We ran rev-vdW-DF2//r²SCAN+rVV10 on the reaction Ni* + 2 Cl* + 2 PF3(g) → Ni vacancy + NiCl2(PF3)2(g) at a top Ni atom (originally bonded to 5 Cl) on NiCl<sub>2</sub>(10-14) slab (surface area of 1.44 nm² per cell) (remark: not checked against measurements) and found that its energy of the overall reaction per atom removed is 0.88 eV.
When an unsupported ultrathin film of alpha-phase Al<sub>2</sub>O<sub>3</sub> (corundum, R-3c) consisting of 8 cation layers parallel to (0001) (hkl in the 4.8 × 4.8 × 13.0 Å cell setting, 2 HF/20 Å² adsorbed on each face) is calculated with r²SCAN on r²SCAN+rVV10 geometries (remark: not checked against measurements; sensitive to the arrangement of H), the absolute vacuum-level difference between the two surfaces is 1.49 eV.